{"compound": "Ti3MoCo2", "space_group": "P4/mmm", "method": "r²SCAN+rVV10", "formation energy [eV per atom]": -0.2}